Calculated properties

WRuNi2 in I-4m2, No. 119
functional: PET-OMat-S (machine-learned potential)
incompressibility: 247 GPa

B19 VPt in Pmma, No. 51, ε_[001] = +1.5%, uniaxial
functional: HSE
calculated bandgap: 0.00 eV